First-principles data

formula; space group; system; functional; theoretical electronic band gap [eV]
ScAuIn₅; P4/mmm; -; HSE06; 0.00
wolframite indium niobate; -; external pressure of 2 GPa; r2SCAN+D3(BJ); 3.85